- Bi2AsS2 (C2/m): hybrid DFT (HSE06) calculated band gap 0.58 eV
- BiSb3O4Br4 (Amm2, orthorhombic): hybrid DFT (HSE06) calculated band gap 2.45 eV
- Al3CuNi2Lu3 (P-62m, hexagonal): DFT (r2SCAN) calculated band gap 0.00 eV
- Ba3Si2O7 (C2/m): hybrid DFT (HSE06) calculated band gap 5.98 eV
- Cs4TiTe4 (P42/nmc): DFT-PBE calculated band gap 1.68 eV
- C15 Laves phase Ir2Ce: DFT (r2SCAN) calculated band gap 0.00 eV; vs measured: band gap 0 eV (a metal, no gap)
- BeCd4Se5 (I-4, tetragonal): DD-r²SCANH with spin-orbit coupling calculated band gap 2.23 eV
- CuBa2O2Br2 (P2_1/m, monoclinic): r²SCAN+rVV10 calculated band gap 1.23 eV
- Ta2NiSe3S2 (Cmcm, orthorhombic): hybrid DFT (HSE06) calculated band gap 0.00 eV
- LaPCl (P2_1/c, monoclinic): G0W0 with spin-orbit coupling calculated band gap 1.60 eV
- Cs3AlH4I2 (P4/nbm): hybrid DFT (HSE06) calculated band gap 5.14 eV
- TiK2S3 (Cmc2_1, orthorhombic): DFT-PBE calculated band gap 1.22 eV
- Al4Be4C5 (R3m, rhombohedral): DFT-PBE calculated band gap 1.42 eV
- Li5CN3 (R32, rhombohedral): DFT (r2SCAN) calculated band gap 1.40 eV
- Pd3KSi (Pm-3m, cubic): DFT-PBE calculated band gap 0.00 eV
- Na2GeN2 (C2/c, monoclinic): hybrid DFT (HSE06) calculated band gap 2.73 eV